DFT results

| formula | system | functional | remark | result |
|---|---|---|---|---|
| amorphous In-Zn mixed oxide with a molar In-to-Zn ratio of 5:1 | O atom (bonded to 3 In; 2.25 Å from the defect) at interstitial H (charge -1; as a hydroxyl; nearest metals In at 2.4 Å, In at 2.7 Å, In at 2.7 Å, In at 2.7 Å and In at 2.8 Å) | r2SCAN meta-GGA | such values missed their lab check; a learned potential made the glass; it may ionize in a larger cell; metals trap two of the electrons, and in HSE06 such forms are almost never as stable as charge +1 | C_Q(¹⁷O) 5.51 MHz; quadrupolar asymmetry 0.24 |
| amorphous In-Zn mixed oxide with a molar In-to-Zn ratio of 1:2 | O atom (bonded to 1 In and 3 Zn; 3.27 Å from the defect) at an O vacancy holding one H (charge +1; as H on metal; the missing O was bonded to 2 In and 2 Zn; nearest metals Zn at 1.9 Å, In at 2.1 Å, In at 2.3 Å, Zn at 2.9 Å and Zn at 3.5 Å) | HSE06 on r2SCAN geometries | such values missed their lab check; a learned potential made the glass | C_Q(¹⁷O) 1.77 MHz |
| low-density amorphous InGaZnO4 (5.24 g/cm³) | O atom (bonded to 2 In and 1 Ga at 1.84 to 2.10 Å), quenched, defect-free, sample ID 6 | HSE06 on r2SCAN geometries | such values missed their lab check; a learned potential made the glass | C_Q(¹⁷O) 5.67 MHz |
| amorphous In-Ga-Zn oxide (In:Ga:Zn = 5:1:6) | O atom (bonded to 2 In and 2 Zn at 1.94 to 2.23 Å), defect-free, quenched sample 2 | LAK on r2SCAN geometries | such values missed their lab check; a learned potential made the glass | C_Q(¹⁷O) 2.69 MHz |
| amorphous In-Ga-Zn-O (In:Ga:Zn = 1:1:2) | O atom (bonded to 4 Zn; 2.79 Å from the defect) at an O vacancy holding one H (charge -1; as H on metal; the missing O was bonded to 1 In, 1 Ga and 2 Zn; nearest metals In at 1.7 Å, In at 2.1 Å, Zn at 2.2 Å, Ga at 2.7 Å and Zn at 3.2 Å) | r2SCAN meta-GGA | such values missed their lab check; a learned potential made the glass; metals trap two of the electrons, and in HSE06 such forms are almost never as stable as charge +1; includes a lasting rearrangement of the glass | C_Q(¹⁷O) -1.35 MHz; quadrupolar asymmetry 0.31 |
| amorphous In-Zn mixed oxide with a molar In-to-Zn ratio of 1:5 | O atom (bonded to 4 Zn; 3.89 Å from the defect) at interstitial H (charge -1; as H on metal; nearest metals Zn at 1.6 Å, Zn at 1.7 Å, Zn at 2.4 Å, Zn at 2.6 Å and Zn at 3.1 Å) | r2SCAN meta-GGA | such values missed their lab check; a learned potential made the glass; usually not the lowest form at this charge | C_Q(¹⁷O) 2.95 MHz; quadrupolar asymmetry 0.37 |
| amorphous In-Ga-Zn-O (In:Ga:Zn = 1:1:4) | O atom (bonded to 1 In, 1 Ga and 1 Zn; 2.98 Å from the defect) at an O vacancy holding one H (charge -1; as H on metal; the missing O was bonded to 1 Ga and 2 Zn; nearest metals Ga at 1.9 Å, Zn at 2.0 Å, Zn at 2.5 Å, Zn at 3.5 Å and Zn at 3.6 Å) | r2SCAN meta-GGA | such values missed their lab check; a learned potential made the glass; metals trap two of the electrons, and in HSE06 such forms are almost never as stable as charge +1; includes a lasting rearrangement of the glass | C_Q(¹⁷O) -4.06 MHz; quadrupolar asymmetry 0.54 |
| amorphous Ga-Zn mixed oxide with a molar Ga-to-Zn ratio of 2:1 | O atom (bonded to 4 Ga; 3.64 Å from the defect) at interstitial H (charge -1; as a hydroxyl; nearest metals Ga at 2.4 Å, Ga at 2.4 Å, Ga at 2.5 Å, Ga at 2.5 Å and Ga at 2.6 Å) | LAK on r2SCAN geometries | such values missed their lab check; a learned potential made the glass; metals trap two of the electrons, and in HSE06 such forms are almost never as stable as charge +1 | C_Q(¹⁷O) 4.09 MHz |
| amorphous In-Ga-Zn-O (In:Ga:Zn = 3:1:2) | O atom (bonded to 2 In and 1 Ga at 1.82 to 2.10 Å), quenched, defect-free, sample ID 2 | HSE06 on r2SCAN geometries | such values missed their lab check; a learned potential made the glass | C_Q(¹⁷O) 4.92 MHz |
| amorphous In-Ga-Zn-O (In:Ga:Zn = 1:3:2) | O atom (bonded to 1 In and 2 Zn at 1.87 to 2.09 Å), quenched, defect-free, sample ID 5 | HSE06 on r2SCAN geometries | such values missed their lab check; a learned potential made the glass | C_Q(¹⁷O) 4.69 MHz |
| amorphous In-Zn mixed oxide with a molar In-to-Zn ratio of 1:1 | O atom (bonded to 2 In and 2 Zn at 1.91 to 2.20 Å), quenched, defect-free, sample ID 1 | r2SCAN with semicore states | such values missed their lab check; a learned potential made the glass | C_Q(¹⁷O) -2.31 MHz |
| amorphous Ga-Zn mixed oxide with a molar Ga-to-Zn ratio of 1:5 | O atom (bonded to 4 Zn; 3.54 Å from the defect) at an O vacancy holding two H (charge +2; as one H on metal and a hydroxyl; the missing O was bonded to 2 Ga and 1 Zn; nearest metals Ga at 1.4 Å, Zn at 1.9 Å, Ga at 2.3 Å, Zn at 3.6 Å and Zn at 3.6 Å) | LAK on r2SCAN geometries | such values missed their lab check; a learned potential made the glass; includes a lasting rearrangement of the glass; the sign means little, as η is near 1 | C_Q(¹⁷O) 2.23 MHz |